Calculated properties

GGA-PBE predicts that Hf2ZrSiO8 (Cm, monoclinic) (5 GPa) has a calculated Eg (direct) of 3.618 eV.
SevenNet-0 (machine-learned potential) predicts that InPS4 (I-4, tetragonal) (+2% equibiaxial strain in (001)) has a strain energy per atom of 0.726 meV/atom and an average in-plane stress (tensile positive) of 0.217 GPa.